ZnEt2 adsorbed on bare Si0.5Ge0.5(100), with buckled dimers (p(2×2)), molecular adsorption, coverage 0.82 nm⁻²
functional: r2SCAN+rVV10
remark: one random arrangement of the alloy; at best metastable, as a reacted form is lower in r2SCAN+rVV10
net Bader charge of the adsorbate: -0.10 e
vacuum level shift upon adsorption: -0.10 eV

CCHCHCHC* on Si-terminated TaSi2(10-12)
functional: rev-vdW-DF2
net Bader charge of the adsorbate: -3.41 e
ΔΦ upon adsorption (1 adsorbate per 1.53 nm²): -0.38 eV
wavenumber of the stiffest harmonic adsorbate mode: 3025 cm-1

W(CH3)3(CH) adsorbed on W(110)
functional: rev-vdW-DF2
net Bader charge of the adsorbate: -1.12 e
ΔΦ upon adsorption (1 adsorbate per 1.14 nm²): -0.60 eV
wavenumber of the stiffest harmonic adsorbate mode: 3006 cm-1

Ta(CH3OH)(CH3O)2(NH2) adsorbate on an ε-TaN(10-11) slab with N termination
functional: rev-vdW-DF2
net Bader charge of the adsorbate: -0.26 e
ΔΦ upon adsorption (1 adsorbate per 1.12 nm²): -1.49 eV
wavenumber of the stiffest harmonic adsorbate mode: 3427 cm-1